First-principles data

When ScFeGa [Amm2] is calculated with r²SCAN, the Sc 3d PDOS at E_F (states/eV/Sc atom) is 0.40, the Fe 3d PDOS at E_F (states/eV/Fe atom) is 0.44, the Ga 4s PDOS at E_F (states/eV/Ga atom) is 0.018 and the Ga 4p PDOS at E_F (states/eV/Ga atom) is 0.20.
When AuP2 [Cmmm] is calculated with r²SCAN, the Au 5d PDOS at E_F (states/eV/Au atom) is 0.22 and the P 3p PDOS at E_F (states/eV/P atom) is 0.31.
We ran r2SCAN+rVV10 on La8SiSb5 [I-4] and found that its La 5d PDOS at E_F (states/eV/La atom) is 1.50, its La 4f PDOS at E_F (states/eV/La atom) is 0.14, its Si 3p PDOS at E_F (states/eV/Si atom) is 0.23, its Sb 5s PDOS at E_F (states/eV/Sb atom) is 0.010 and its Sb 5p PDOS at E_F (states/eV/Sb atom) is 0.16.
When CaAgGe2 [P21/m] is calculated with r²SCAN, the Ca 3d PDOS at E_F (states/eV/Ca atom) is 0.19, the Ag 4d PDOS at E_F (states/eV/Ag atom) is 0.063, the Ge 4s PDOS at E_F (states/eV/Ge atom) is 0.036 and the Ge 4p PDOS at E_F (states/eV/Ge atom) is 0.28.